Computed values

crystal; case; functional; shortest adsorbate–surface Cl–Ru distance (Cl of the adsorbate, Ru of the surface) [Å]; shortest adsorbate–surface O–Ru distance (O of the adsorbate, Ru of the surface) [Å]; shortest adsorbate–surface Mo–Ru distance (Mo of the adsorbate, Ru of the surface) [Å]; z(Mo, precursor) − z(top heavy atom, undisturbed layer) [Å]; Q_Bader(adsorbate) [e]
bare Ru(0001); "MoO2Cl2 adsorbed on a full inhibitor layer of trimethoxy(propyl)silane (bound by Si(nPr)(OMe)3 → SiC6H15O3* + ½ H2; 1.9 per nm²), less one molecule per cell,, 1.57 nm² cell"; r²SCAN+rVV10; 2.51; 2.06; 2.50; -3.1; -1.14